Computed values

Calculations on the gas-phase dissociative electron attachment e⁻ + TaF5(SMe2) → TaF4(SMe2)⁻ (as loosely held pieces) + F with B2GP-PLYP-D3(BJ)//ωB97X-D3(BJ) (remark: not checked against measurements) yield a reaction threshold energy from thermochemistry at 0 K of 4.88 eV.
Calculations on the electron-attachment-induced cleavage of vapor-phase SiCl2(AsH3) into neutral SiCl(AsH3) and the atomic chlorine anion with B2GP-PLYP-D3(BJ)//ωB97X-D3(BJ) (remark: not checked against measurements) yield a reaction threshold energy from thermochemistry at 0 K of 0.66 eV.
With PBE0-D3(BJ)//ωB97X-D3(BJ), we obtain for dissociative electron attachment to gas-phase RuH4 yielding RuH3⁻ + H (remark: not checked against measurements; a ground state's spin is unsure) a reaction threshold energy from thermochemistry at 0 K of 1.85 eV.
Calculations on the gas-phase dissociative electron attachment e⁻ + Y(iPr-fmd)2 → Y(iPr-fmd) + iPr-fmd⁻ (iPr-fmd: N,N'-diisopropylformamidinato) with B2GP-PLYP-D3(BJ)//ωB97X-D3(BJ) (remark: not checked against measurements) yield a reaction threshold energy from thermochemistry at 0 K of 2.84 eV.
Calculations on TaF3⁻ formation through loss of neutral OH in DEA to gaseous TaF3(OH) with CCSD(T)//ωB97X-D3(BJ) (remark: not checked against measurements) yield a reaction threshold energy from thermochemistry at 0 K of 3.88 eV.
Calculations on the gas-phase dissociative ionization e⁻ + W(NMe2) → W + NMe2⁺ + 2 e⁻ with B2GP-PLYP-D3(BJ)//ωB97X-D3(BJ) (remark: not checked against measurements; includes a large, rough spin-orbit shift; a ground state's spin is unsure; the ion is taken intact, though it has a lower isomer) yield a reaction threshold energy from thermochemistry at 0 K of 12.57 eV.
Calculations on the gas-phase ion-pair formation e⁻ + MoCpCl(CO) → MoCp(CO)⁺ + Cl⁻ + e⁻ with ωB97M-V//ωB97X-D3(BJ) (remark: not checked against measurements) yield a reaction threshold energy from thermochemistry at 0 K of 7.30 eV.
With r²SCAN-D4//ωB97X-D3(BJ), we obtain for the reaction RuF(OH)(g) + e⁻ → RuF⁺(g) + OH(g) + 2e⁻ (remark: not checked against measurements) a reaction threshold energy from thermochemistry at 0 K of 12.43 eV.
Calculations on the BH2⁺ + OH⁻ channel in the electron-impact ion-pair dissociation of gas-phase BH2(OH) with PBE0-D3(BJ)//ωB97X-D3(BJ) (remark: not checked against measurements) yield a reaction threshold energy from thermochemistry at 0 K of 13.19 eV.
With ωB97M-V//ωB97X-D3(BJ), we obtain for the gas-phase dissociative electron attachment e⁻ + TaCl5(SMe2) → TaCl5⁻ + Me2S (remark: not checked against measurements) a reaction threshold energy from thermochemistry at 0 K of -1.79 eV.
Calculations on dissociative ionization of gaseous InF(NH2)2 into In(NH2)2 + F⁺ + 2 e⁻ by electron impact with r²SCAN-D4//ωB97X-D3(BJ) (remark: not checked against measurements) yield a reaction threshold energy from thermochemistry at 0 K of 22.31 eV.
With CCSD(T)//ωB97X-D3(BJ), we obtain for the gas-phase dissociative electron attachment e⁻ + AsBr → As⁻ + Br (remark: not checked against measurements) a reaction threshold energy from thermochemistry at 0 K of 1.74 eV.
With PBE0-D3(BJ)//ωB97X-D3(BJ), we obtain for the gas-phase ion-pair formation e⁻ + Ru(CO)4(NCMe) → Ru(CO)4⁻ + MeCN⁺ + e⁻ (NCMe: acetonitrile) (remark: not checked against measurements) a reaction threshold energy from thermochemistry at 0 K of 10.74 eV.
Calculations on dissociative ionization of gaseous SiH3(OH) into SiH2(OH) + H⁺ + 2 e⁻ by electron impact with CCSD(T)//ωB97X-D3(BJ) (remark: not checked against measurements) yield a reaction threshold energy from thermochemistry at 0 K of 17.55 eV.
Calculations on dissociative ionization of gaseous RuCl2(CO) into RuCl(CO) + Cl⁺ + 2 e⁻ by electron impact with PBE0-D3(BJ)//ωB97X-D3(BJ) (remark: not checked against measurements; a ground state's spin is unsure) yield a reaction threshold energy from thermochemistry at 0 K of 16.41 eV.
With r²SCAN-D4//ωB97X-D3(BJ), we obtain for the gas-phase dissociative ionization e⁻ + 1-C6H12 → CH3CH2CHCH2CHCH2 + H⁺ + 2 e⁻ (parent molecule: 1-hexene) a reaction threshold energy from thermochemistry at 0 K of 17.57 eV.